First-principles data

[HSE] Y4N2STeSe [#8] (remark: doubtful: it includes the strain energy of another functional's geometry): mixing energy relative to Y4N2STe2 and Y4N2SSe2 in the C2/m structure = 7.785 meV/atom